Computed values

Task: estimate the DFT (PBEsol) result for migration of the Ag interstitial in monoclinic zirconia (path: the lowest for long-range travel, charge +1) (remark: a rival form or path lies close; not checked against measurements).
Answer: activation volume for migration (positive when the barrier increases with pressure) 5.4 Å^3, biaxial strain sensitivity of the activation energy for migration, (001) plane, tension positive -103 meV/% and dE_m/dε (uniaxial stress ∥ [100], tensile ε > 0) -24 meV/%